Calculated properties

[r2SCAN+rVV10] methylated amorphous SiO2 with 2.8 × 10¹⁴ Si-CH3/cm² and 1.4 × 10¹⁴ OH/cm² (SiOCH model), reaction O-H* + SiMe3Cl → O-SiMe3* + HCl (SiMe3Cl = chlorotrimethylsilane), supercell area of 1.45 nm² (remark: one patch of a glass that a learned potential made; the slab may have a lower form): atoms-in-molecules (AIM) charge of the reacting O atom at the transition state = -1.53 e, atoms-in-molecules (AIM) charge of the reacting H atom at the transition state = 0.63 e, atoms-in-molecules (AIM) charge of the reacting Si atom at the transition state = 2.91 e, atoms-in-molecules (AIM) charge of the reacting Cl atom at the transition state = -0.73 e